First-principles data

Crystal  Symmetry  Functional  Result
orthorhombic Au2Pd2La5  Cmce, #64  r2SCAN  states at the Fermi level 1.00 per eV per atom
BaSnSi2O6  Cmcm  r2SCAN  hole mass (along a) 3.0 m_e; hole mass (along c) 9.1 m_e; hole mass (along b) 20 m_e
tetragonal AuNiLaGe2  P4/nmm, #129  r2SCAN  elastic constant (C11) 189 GPa; elastic constant (C12) 60.2 GPa; elastic constant (C13) 88.1 GPa; elastic constant (C33) 182 GPa; elastic constant (C44) 68.0 GPa; elastic constant (C66) 40.5 GPa
orthorhombic Au3Ca2P  Pmm2, #25  r2SCAN  permittivity at 633 nm (ε1) 0.06; permittivity at 633 nm (ε2) 6.5
Ag2MgF4  I4/mmm  r2SCAN shifted to the HSE06 gap  onset of direct absorption at 1 per μm 4.28 eV; calculated onset above band gap 0.86 eV; onset of direct absorption at 10 per μm 5.94 eV; direct absorption at 589 nm 0.00 per μm; efficiency of an ideal solar cell 0.5 μm thick by direct absorption 0.1 %
monoclinic CuPt6Rh  C2/m, #12  r2SCAN  magnetisation 0.22 T; spin polarisation at Fermi level -7 %
MgCo2IrC  P4/mmm  r2SCAN  shear modulus 102 GPa; Young's modulus 258 GPa; Poisson ratio 0.27; density 9.70 g/cm³; hydrostatic bulk modulus 186 GPa; universal anisotropy index 0.56
C12H18O2  P-1  r2SCAN+rVV10  electron effective mass 5.30 electron masses